DFT results

| Compound | Case | Method | Remark | E_TS − E_IS, with the reactants adsorbed separately as the initial state [eV] |
|---|---|---|---|---|
| the reaction acac* + H2O* → Hacac* + OH* on Ru(10-11) | Hacac: acetylacetone (enol), acac: acetylacetonate | rev-vdW-DF2 | this method missed its lab check; the saddle is mainly another motion than the bond's breaking | 0.56 |
| the reaction SiH4* + F* → SiH3* + HF* on Si-terminated hexagonal MoSi2(10-11) | - | optB88-vdW//rev-vdW-DF2 | the same calculation in rev-vdW-DF2 missed its lab check | 1.82 |
| reaction Mo((CH3)3CN)2(N(CH3)2)(NH)* + H* → Mo((CH3)3CN)2(NH)* + HN(CH3)2* on Mo/N-terminated β-Mo2N(001) | - | optB88-vdW//rev-vdW-DF2 | the same calculation in rev-vdW-DF2 missed its lab check; the program warned about an electronic state; the saddle is only one stage's, and another may be higher; DFT didn't follow the whole path | 1.63 |
| reaction Mo(CH2CHCH2)Cp(CO)2* + H* → Mo(CH2CHCH2)(CO)2* + CpH* on Mo(110) | - | optB88-vdW//rev-vdW-DF2 | the same calculation in rev-vdW-DF2 missed its lab check; only an estimate, as no saddle converged | 2.82 |
| reaction TiCl2* + H* → TiCl* + HCl* on Si/Ti-terminated C54-TiSi2(131) (axes a < b < c) | - | RPBE//rev-vdW-DF2 | freeing the products takes more than this barrier; the saddle is mainly another motion than the bond's breaking; a reactant or product has no intact minimum | 2.84 |
| bimolecular step Ta(CH3CH(CH2)CH3)F4_ads + H_ads → TaF4_ads + CH3CH(CH3)CH3_ads on the Al-terminated Al3Ta(110) slab | - | RPBE//rev-vdW-DF2 | a lower minimum lies just before the saddle | 0.13 |
| surface step CHCCHO* + O* → CHCCO* + OH* on the (111) face of copper | - | r2SCAN+rVV10//rev-vdW-DF2 | the same calculation in rev-vdW-DF2 missed its lab check | 1.19 |
| surface step CH2C* + O* → CHC* + OH* on the (211) face of rhodium | - | r2SCAN+rVV10//rev-vdW-DF2 | the same calculation in rev-vdW-DF2 missed its lab check; the slab's lower magnetic state isn't used | 1.24 |
| reaction Ir(hfac)(CO)2* + O* → Ir(hfac)(CO)* + CO2* on Ir(111) | hfac: hexafluoroacetylacetonate | rev-vdW-DF2 | this method missed its lab check | 1.53 |
| reaction Ta(N(CH3)2)2(NH)* + H* → Ta(N(CH3)2)(NH)* + HN(CH3)2* on N-terminated ε-TaN(10-11) | - | r2SCAN+rVV10//rev-vdW-DF2 | the same calculation in rev-vdW-DF2 missed its lab check; the saddle is only one stage's, and another may be higher; DFT didn't follow the whole path | 2.60 |
| surface reaction NH3* + O* ⟶ NH2* + OH* on the Al/Sc-terminated Al3Sc(111) slab | - | r2SCAN+rVV10//rev-vdW-DF2 | the same calculation in rev-vdW-DF2 missed its lab check | 1.22 |
| reaction TiF4* + Al* → TiF3* + AlF* on Al-terminated γ-TiAl(110) | - | RPBE//rev-vdW-DF2 | the saddle is only one stage's, and another may be higher; DFT didn't follow the whole path | 0.49 |